Calculations on Mn2HfGe4O12 in P4/nbm with r2SCAN+U yield a hull distance of 0.0 meV per atom, a crystallographic density D_x of 5.64 g/cm^3 and a formation energy E_f calculated with spin–orbit coupling (SOC) of -2.285 eV atom⁻¹. With DFT-r2SCAN, we obtain for Zr2CuZn3 in Pmm2 a Zr 4d partial density of states at the Fermi level per eV per Zr atom of 1.39, a Cu 3d partial density of states at the Fermi level per eV per Cu atom of 0.16 and a Zn 3d partial density of states at the Fermi level per eV per Zn atom of 0.021. With DFT-r2SCAN, we obtain for La4SiO8 in Pnma, #62 a shear modulus G of 44.4 GPa, a tensile modulus of 118 GPa, a transverse contraction ratio of 0.33, a crystallographic density D_x of 5.89 g/cm^3, a bulk modulus of 115 GPa and a universal anisotropy index A^U of 0.28. Calculations on MgAu2In in Pm, #6 with DFT-r2SCAN yield a density of states at the Fermi level of 0.32 per eV per atom.